Computed values

compound & space group & system & theory & remark & result \\
\hline
rhombohedral AlF$_3$ & - & Bi substitutional on Al & DD-RSH-CAM & a further charge may be stable & lowest value of q among the stable charge states -4 e \\
amorphous SiO$_2$ surface with 1.4 free OH/nm² & - & etch step (*O)2Si(OH)2 + H2O(g) → (*O)Si(OH)3 + *OH (H2O breaking the Si-O back bond, with a neighbouring group of the surface as the proton's relay; once the site has reacted with 1 H2O), at the Si that starts bonded to O at 1.61, O at 1.63, O at 1.63 and O at 1.64 Å, whose 1.63 Å bond breaks, 1.45 nm² cell & HSE06-D3(BJ)//r2SCAN+rVV10 with a ωB97M-V cluster correction & r2SCAN+rVV10 missed its lab check on barriers; a higher saddle may lie on the way; one patch of a glass that a learned potential made; one site of one small amorphous model; other bonds change too; the saddle covers only a later part of the step; the surface is metastable, as it has a lower form & activation barrier relative to the adsorbed reactants 2.17 eV; E$_{TS}$ (relative to separated reactants) 1.49 eV \\
ferroelectric Pca2_1 HfO$_2$(111) film sandwiched between Ru(0001) electrodes under short-circuit conditions & - & 6 cation planes thick, hcp Ru strained to fit the film, abrupt single-domain model, polarization counted from cubic fluorite, with 1 O added for each outermost cation at its top interface & PBEsol on r2SCAN+rVV10 geometries & not checked against measurements & average electron barrier of the two contacts, poled up minus poled down -0.04 eV; E$_{up}$ − E$_{down}$ per unit area -0.48 J m-2 \\
amorphous 1:1:2 indium-gallium-zinc oxide & - & In atom (with a share of the trapped electrons; neighbours O at 2.10, 2.21, 2.22 and 2.64 Å; nearest metal Zn at 2.60 Å; 1.75 Å from the defect) at an O vacancy with one H 3.1 Å away (charge -1; as H on metal; the missing O was bonded to 2 Ga and 1 Zn; the metals nearest to the vacant site are In at 1.8 Å, Zn at 2.1 Å, Ga at 2.7 Å, In at 3.0 Å and Ga at 3.1 Å) & HSE06 ΔSCF on r2SCAN geometries & not checked against measurements; a learned potential made the glass; it may ionize in a larger cell; metals trap two of the electrons, and in HSE06 such forms are almost never as stable as charge +1; without the cell's charged background, about 0.2 eV higher per unit of positive charge & In 3d XPS binding energy shift vs. the mean over In atoms in the defect-free film -0.73 eV \\
monoclinic zirconium(IV) oxide & #14 & H$_\text{i}$–La$_\text{Zr}$ center, charge +1, spin 1/2, about C1 symmetry & DD-PBE0 on HSE06 geometries & a lower, rearranged state exists & total spin population on the H atoms 0.00 electrons; total spin population on the La atoms 0.03 electrons; total spin population on the O atoms 1.00 electrons; total spin population on the Zr atoms -0.03 electrons \\
non-crystalline MgAl$_2$O$_4$ & - & one Ar atom, at one cell's lowest site, centred 2.42 Å from the nearest atom of the undisturbed glass, closest contact Ar to O 2.67 Å, at rest & r2SCAN+rVV10 & a learned potential made the glass; bonds of the glass change & maximum guest harmonic frequency in the frozen-host approximation 250 1/cm; 2nd highest harmonic frequency of the guest (host atoms fixed) 200 1/cm; rigid-host harmonic frequency ω of guest mode 3 (in descending order of frequency) 110 1/cm \\
6-layer stack of BN in Ab Bc Ca Bc Ab Bc stacking & - & sites lettered from the bottom, anions in capitals & HSE06 on r2SCAN+rVV10 geometries & not checked against measurements & computed band gap 5.48 eV \\
amorphous HfO$_2$/amorphous Al$_2$O$_3$ heterostructure & - & O atom (bonded to 3 Al at 1.77 to 1.81 Å; 2.0 Å from the defect's centre; 3.0 Å into the amorphous Al2O3 from the interface) at an O vacancy (charge +2; 4.2 Å into the amorphous Al2O3 from the interface) in a stack & PBEsol ΔSCF on HSE06 geometries & atoms' shifts narrowly missed their lab check; one small model of the interface; includes a wider rearrangement of the stack & O 1s CLS vs. mean BE inside defect-free a-Al$_2$O$_3$ 1.48 eV; initial-state O 1s CLS vs. the mean line of the defect-free a-Al$_2$O$_3$ interior 1.28 eV; final-state relaxation component of the oxygen 1s photoemission shift from the average line inside the amorphous Al$_2$O$_3$ before the defect is introduced 0.20 eV \\
TiN (titanium(III) nitride) & #225 & ordered alloy with Nb on 1 of 8 Ti sites, neutral Ti7NbN8 cell of symmetry Fm-3m, in tension along [100], other stresses relaxed & DFT-r2SCAN & - & bond distance r_Ti–N (bond with the largest elongation, ε$_{tensile}$ = 0%) 2.092 angstrom; bond distance r_Ti–N (bond with the largest elongation, ε$_{tensile}$ = 1%) 2.115 angstrom; bond distance r_Ti–N (bond with the largest elongation, ε$_{tensile}$ = 2.5%) 2.151 angstrom; bond distance r_Ti–N (bond with the largest elongation, ε$_{tensile}$ = 5%) 2.212 angstrom; bond distance r_Ti–N (bond with the largest elongation, ε$_{tensile}$ = 7.5%) 2.273 angstrom; bond distance r_Ti–N (bond with the largest elongation, ε$_{tensile}$ = 10%) 2.336 angstrom \\
amorphous In-Ga-Zn oxide (In:Ga:Zn = 1:4:1) & - & Ga atom (bonded to 5 O; 1.97 Å from the defect) at an O vacancy (charge +2; the missing O was bonded to 1 In, 1 Ga and 1 Zn; nearest metals Ga at 2.0 Å, Zn at 2.3 Å, In at 2.8 Å, Ga at 3.1 Å and Zn at 3.1 Å) & DFT-r2SCAN & such values missed their lab check; a learned potential made the glass; includes a lasting rearrangement of the glass & ⁷¹Ga NMR quadrupolar coupling parameter C_Q 21.8 MHz; EFG asymmetry parameter η 0.39 \\
indium zinc oxide (amorphous, 1 In per 2 Zn) & - & Zn atom (bonded to 4 O; 3.04 Å from the defect) at an O vacancy holding two H (charge 0; as two H on metals; the missing O was bonded to 1 In and 3 Zn; nearest metals Zn at 1.8 Å, In at 1.8 Å, Zn at 2.2 Å, Zn at 2.7 Å and In at 3.2 Å) & HSE06 on r2SCAN geometries & such values missed their lab check; a learned potential made the glass & electric quadrupole interaction constant C_Q(⁶⁷Zn) 23.6 MHz \\
rhombohedral lanthanum aluminium oxide & #167 & Be$_\text{La}$ & r2SCAN with HSE06 band edges + a polaron self-interaction correction & this method missed its lab check on levels & zero-phonon energy for electron capture at a centre of charge 0 4.41 eV; reorganization energy for electron capture by the q = 0 defect 1.05 eV; mean energy of the phonons coupled to electron capture by a center of charge 0 62 meV; lower-bound estimate of the Huang–Rhys parameter S for electron trapping in charge state 0 16.8; classical activation energy for non-radiative electron capture by a centre of charge 0 2.71 eV; photoluminescence linewidth at 300 K for recombination of a conduction-band electron with the defect in charge state 0 0.66 eV \\